When the (110) surface of vacancy-ordered double perovskite Rb2PdBr6 [Fm-3m] (7.3 Å film) is calculated with HISS, the EA is 5.26 eV.
We ran BEEF-vdW on a (100) slab of Cd1 Hg1 S1 Se1 [Pmn21, #31] (8.5 Å film) and found that its EA is 4.77 eV.
We ran LDA on an atomically thin sheet of Se2 Te1 and found that its EA is 5.43 eV.
When a (110) slab of O2 V1 [Cmcm, #63] (14.0 Å film) is calculated with HSE06, the EA is 3.56 eV.